Simulation summary

- Rb2VIBr5 (Imm2): HSE06 theoretical minimum direct energy gap 1.25 eV
- Y₃InGe₂ (Pnma): r2SCAN mean net atomic charge of Y from Bader analysis 1.50 e, mean net atomic charge of In from Bader analysis -0.87 e, mean net atomic charge of Ge from Bader analysis -1.81 e
- GaAl2CrS6 (C2/c): r2SCAN nearest-neighbour bond length d(Al–S) 2.23 angstrom, nearest-neighbour bond length d(Cr–S) 2.40 angstrom, nearest-neighbour bond length d(Ga–S) 2.40 angstrom
- SrLaAgSe₃ (Pnma): r2SCAN+rVV10 C11 80.7 GPa, C12 23.8 GPa, C13 32.1 GPa, C22 97.9 GPa, C23 32.4 GPa, C33 64.3 GPa
- RbK₂InBr₄ (P2/m): r2SCAN+rVV10 In 5p PDOS per atom integrated over occupied states 0.8, Br 4p PDOS per atom integrated over occupied states 5.7, normalized first moment of the occupied Br 4p projected density of states about the VBM -1.81 eV
- Y₄Sn₂N (I4/mmm): r2SCAN optical reflectivity R at 450 nm 34 %, optical reflectivity R at 550 nm 46 %, optical reflectivity R at 633 nm 47 %, optical reflectivity R at 650 nm 46 %
- Ba₂Eu(AsO₄)₂ (R3̄m): r2SCAN mean net atomic charge of Ba from Bader analysis 1.64 e, mean net atomic charge of Eu from Bader analysis 1.67 e, mean net atomic charge of As from Bader analysis 2.78 e, mean net atomic charge of O from Bader analysis -1.32 e
- NiTi(PO₄)₂ (R3): r2SCAN+U magnetic moment per atom 0.0 Bohr magnetons per atom
- ZrSbSe (Immm): r2SCAN reflectance dip wavelength 470 nm, reflectivity at the bottom of the spectral dip 43 %
- Ba₂LaNbO₆ (R3̄): r2SCAN formation energy per atom -3.3 eV per atom
- BiCu2GaSe4 (I-42m): HSE06 theoretical energy band gap 0.8 eV
- C16H12N8PdPtS4 (C2/m): HSE06 theoretical energy band gap 2.2 eV
- Mn₃Ga₂Cl₈ (C2/m): r2SCAN+U+rVV10 theoretical energy band gap 3.7 eV
- PbEuTe₂ (P4/mmm): r2SCAN+rVV10 Pb 6s PDOS per atom integrated over occupied states 1.9, normalized first moment of the occupied Pb 6s projected density of states about the VBM -8.53 eV, Pb 6p PDOS per atom integrated over occupied states 1.8, Eu 5d PDOS per atom integrated over occupied states 1.4, Eu 4f PDOS per atom integrated over occupied states 6.9, normalized first moment of the occupied Eu 4f projected density of states about the VBM -0.14 eV
- Sc₂Co₃Pt (R3̄m): r2SCAN Sc atomic magnetic moment μ(Sc) -0.36 Bohr magnetons, Co atomic magnetic moment μ(Co) 1.65 Bohr magnetons
- Rh₄Ir₂Pd (R3̄m): r2SCAN free-carrier plasma energy without interband screening 7.73 eV, lowest bare plasma energy over all polarisations 6.29 eV, energy of the lowest plasmon mode 8.71 eV, quasi-static Q_LSPR (−ε1/ε2) at 633 nm 1.1, solar absorptance αs (opaque) 17 %, T_lum (film thickness 10 nm) 11 %